## baddeleyite-type hafnium dioxide, substitutional Os impurity at the Hf site (OsHf), charge +2, spin 1, about C1 symmetry, nucleus: O with 1 Os at 1.93 Å and 2 Hf at 2.17 to 2.19 Å, 1.93 Å from the atom with the most spin
DD-PBE0 on HSE06 geometries results
isotropic ¹⁷O hyperfine coupling a: -6.19 MHz
axial ¹⁷O hyperfine coupling b (A∥ = a + 2b): -10.9 MHz
quadrupole coupling eQVzz/h of ¹⁷O: -6.00 MHz
net spin on the atom (in its Voronoi cell): 0.182 electrons